Q: What does PBEsol give for the (10-10) surface of W6Ag in R-3 (3.4 Å film)?
A: The WF is 4.75 eV.